* Ti3WAl (C2/m): DFT-r2SCAN formation energy -0.2 eV/atom
* SnCa<sub>2</sub>Se<sub>4</sub> (Pbam): r2SCAN+rVV10 formation energy -1.5 eV/atom
* SnSbAs (Imm2): r2SCAN+rVV10 formation energy 0.0 eV/atom
* Li2Ni3O6 (P-1): r2SCAN+U formation energy -1.3 eV/atom